VASP (PBEsol with hybrid band edges) predicts that AlSb, doped with 10^19.76 cm⁻³ Zn, grown at 900 °C with anion share 1 and 10^−1 bar of hydrogen, annealed at 450 °C has a log₁₀(p/cm⁻³) of 19.72, a log10 concentration at the solubility limit (at./cm³) of 20.31 and a dopant supersaturation of -0.215 eV. Our DFT code (PBEsol) gives Si: silicon with 1 Cu and 2 H added, and 1 Si removed, in charge state −1, structure c61fef an E − E_initial of -1.97 eV. RPBE gives the Pd₂Mg(210) surface (Pnma) a RPBE energy of CH₄ fragments coadsorbed on neighboring sites of 0.91 eV. VASP (r2SCAN) gives Mg-doped InP (1.8×10¹⁴ cm⁻³) under −0.165% strain (remark: the next with an even envelope) a splitting ΔE to the next level of 6.41 meV. r²SCAN gives YNi2As2 (P4/nmm) a volume of 15.9 A^3/atom. VASP (PBEsol with hybrid band edges) gives ZnTe:P ([P] = 10^18 cm⁻³, growth temperature 600 °C, anion share 0.2) a log₁₀(p/cm⁻³) of 17.87, a log10 of the compensating charge density in cm⁻³ of 15.28, a log10 concentration at the solubility limit (at./cm³) of 18.33 and a dopant supersaturation of -0.110 eV. r²SCAN predicts that barium hydroxybromide (Pnma) has an energy gain upon hole self-trapping of 0.93 eV and a single-particle level of the hole polaron measured from the VBM of 2.81 eV. HSE06, with the vacuum from r2SCAN+rVV10 predicts that the strontium chromate(100) surface (I4₁/amd) has a HSE06 ionization potential of 8.33 eV and an E_vac − EC (HSE06) of 4.48 eV. r²SCAN gives LaLi₃As₂ (P3̄m1) a net spin moment of 0.00 μ_B/atom. HSE predicts that Cs2PtI4 (P4/mmm) has a calculated band gap of 2.42 eV. r2SCAN+D4 gives PtSeS (P6₃mc) a net spin moment of 0.00 μ_B/atom. HSE gives CsS₃ (P1̄) a calculated band gap of 2.50 eV. r2SCAN+rVV10 predicts that beryllium hydroxide (Cmc2₁) has a net spin moment of 0.00 μ_B/atom. r2SCAN+rVV10 predicts that ThSrI₆ (P3̄1c) has a D_calc of 4.77 g/cc, an E_hull (compound itself excluded from the hull) of 18 meV per atom and an atomization energy per atom of 3.71 eV/atom. r²SCAN gives LaCaSi (P6₃/mmc) a D_calc of 4.25 g/cc, an atomization energy per atom of 4.05 eV/atom and a DOS at the Fermi level of 0.635 per eV per atom. r2SCAN+rVV10 gives Co₄Th₄Ca (Pmmn) a formation enthalpy of -0.13 eV/atom.